Calculated properties

Crystal; Symmetry; Case; Method; Remark; Result
trigonal ZrTa₅C₆; P3̄m1; neutral C-site vacancy (site 1 of 3), 48-site supercell, all Δμ = 0 relative to the elemental phases; DFT (r2SCAN); -; energy of formation 0.86 eV
zinc-blende GaN; F-43m; (110) surface, 8.0 Å film; PET-OMAD-S (machine-learned potential); -; E_surf 1.89 J/m²
3C-AlN (110); -; slab thickness = 9.3 Å; DFT-PBEsol; -; E_surf 2.42 J/m²
rhombohedral PbBi₂Te₄; R3m; neutral Cu at an interstitial site, 28-site supercell, all Δμ = 0 relative to the elemental phases; rev-vdW-DF2; -; energy of formation 0.63 eV
Heusler Ni2MnSn; Fm-3m; In substituting for Sn, 25% In; DFT-PBEsol; -; "DOS near EF (about ±0.4 eV) 0.657 states/eV per atom; degree of spin polarisation around EF -30.05 %; total spin magnetic moment of the cell 16.29 Bohr magnetons; highest spin magnetic moment among all atomic sites 3.491 Bohr magnetons"
trigonal ordered GaTe₀.₇₅S₀.₂₅; P3m1; neutral S antisite on the Te site (site 2 of 3), 32-site supercell, all Δμ = 0 relative to the elemental phases; PET-OMAD-S+D3(BJ) (machine-learned potential); -; energy of formation -0.84 eV
hexagonal InS; P6̄m2; isolated sheet, 3-layer stack; PET-OMAD-S+D3(BJ) (machine-learned potential); -; energy of cleavage 0.48 J/m²
tetragonal ScSi₂NbO₈; I4̄m2; Ga replacing Si (site 1 of 2), 1-in-6 replacement; DFT-PBEsol; doubtful; "total spin magnetic moment of the cell 0.358 Bohr magnetons; highest spin magnetic moment among all atomic sites 0.021 Bohr magnetons"